{"formula": "Ge3Sn2SeTe4", "sg": "Imm2", "case": "under biaxial strain of +3% in the (001) plane, other dimensions fixed", "xc": "DFT-HSE06", "mean distance to the nearest neighbour [Å]": 2.856, "shortest distance from Te to its first shell of neighbours [Å]": 2.813, "longest distance from Te to its first shell of neighbours [Å]": 3.493}
{"formula": "Si4C3Ge", "sg": "Pm", "case": "[100], [010] shear strain component = +1.2%", "xc": "DFT-PBEsol", "mean distance to the nearest neighbour [Å]": 1.951, "shortest distance from Ge to its first shell of neighbours [Å]": 2.249, "longest distance from Ge to its first shell of neighbours [Å]": 2.282}
{"formula": "SnLa3Mg2", "sg": "Cmmm", "case": "uniaxial ε_[010] = +2.4%, ε⊥ = 0", "xc": "DFT-r2SCAN", "mean distance to the nearest neighbour [Å]": 3.426, "shortest distance from La to its first shell of neighbours [Å]": 3.412, "longest distance from La to its first shell of neighbours [Å]": 4.018}
{"formula": "W5Ta4", "sg": "C2/m", "case": "using the V4W5 cell parameters", "xc": "DFT-r2SCAN", "mean distance to the nearest neighbour [Å]": 2.648, "mean distance from the Ta site to its 8 nearest neighbours [Å]": 2.686}
{"formula": "Sc3PtAu2", "sg": "P4/mmm", "case": "on the lattice of Sc3PtNi2", "xc": "DFT-r2SCAN", "mean distance to the nearest neighbour [Å]": 2.757, "mean distance from the Au site to its 8 nearest neighbours [Å]": 2.788}
{"formula": "PbIn2Cl2Br2", "sg": "C2/m", "case": "under biaxial strain of +2.4% in the (001) plane, other dimensions fixed", "xc": "r2SCAN+rVV10", "mean distance to the nearest neighbour [Å]": 3.010, "shortest distance from Pb to its first shell of neighbours [Å]": 2.917, "longest distance from Pb to its first shell of neighbours [Å]": 3.037}
{"formula": "GeN", "sg": "Pnnm", "xc": "DFT-HSE06", "mean distance to the nearest neighbour [Å]": 1.837, "lattice constant b [Å]": 7.696, "lattice constant c [Å]": 3.056, "mean distance from the Ge site to its 4 nearest neighbours [Å]": 2.000}
{"formula": "CsH3Cd2S2O10", "sg": "C2/m", "case": "using the CsH3Cu2S2O10 cell parameters", "xc": "DFT-PBEsol", "mean distance to the nearest neighbour [Å]": 1.503, "mean distance from the Cd site to its 4 nearest neighbours [Å]": 2.192}
{"formula": "FeMn2Ca3O9", "sg": "P3m1", "case": "using the Sr3Mn2FeO9 cell parameters", "xc": "DFT-PBEsol", "mean distance to the nearest neighbour [Å]": 2.010, "mean distance from the Ca site to its 12 nearest neighbours [Å]": 2.687}
{"formula": "W3TaS5Se3", "sg": "Cm", "case": "under biaxial strain of +2% in the (100) plane, other dimensions fixed", "xc": "r2SCAN+D3(BJ)", "mean distance to the nearest neighbour [Å]": 2.454, "shortest distance from S to its first shell of neighbours [Å]": 2.413, "longest distance from S to its first shell of neighbours [Å]": 2.472}
{"formula": "MgNi2Te3", "sg": "P6322", "case": "+1.6% biaxial strain in the (0001) plane, other dimensions held", "xc": "DFT-r2SCAN", "mean distance to the nearest neighbour [Å]": 2.757, "shortest distance from Te to its first shell of neighbours [Å]": 2.712, "longest distance from Te to its first shell of neighbours [Å]": 2.847}
{"formula": "CuSrBaP2", "sg": "Cmc2_1", "case": "under biaxial strain of +2% in the (001) plane, other dimensions fixed", "xc": "DFT-r2SCAN", "mean distance to the nearest neighbour [Å]": 2.658, "shortest distance from Sr to its first shell of neighbours [Å]": 3.118, "longest distance from Sr to its first shell of neighbours [Å]": 3.422}
{"formula": "Sn2InCo9", "sg": "P-3m1", "case": "using the Co9AuSn2 cell parameters", "xc": "DFT-PBEsol", "mean distance to the nearest neighbour [Å]": 2.511, "mean distance from the In site to its 14 nearest neighbours [Å]": 2.694}
{"formula": "Sn5C4O", "sg": "Immm", "case": "under biaxial strain of +3% in the (001) plane, other dimensions fixed", "xc": "DFT-r2SCAN", "mean distance to the nearest neighbour [Å]": 2.388, "shortest distance from C to its first shell of neighbours [Å]": 2.361, "longest distance from C to its first shell of neighbours [Å]": 2.541}
{"formula": "Al2PdRhFe2Zr2", "sg": "P-4m2", "case": "using the Ti2Fe2RhPdAl2 cell parameters", "xc": "DFT-PBEsol", "mean distance to the nearest neighbour [Å]": 2.572, "mean distance from the Zr site to its 8 nearest neighbours [Å]": 2.575}
{"formula": "Co2Pt3Mo3", "sg": "Pmm2", "case": "[001], [100] shear strain component = +3%", "xc": "DFT-PBEsol", "mean distance to the nearest neighbour [Å]": 2.584, "shortest distance from Mo to its first shell of neighbours [Å]": 2.480, "longest distance from Mo to its first shell of neighbours [Å]": 2.909}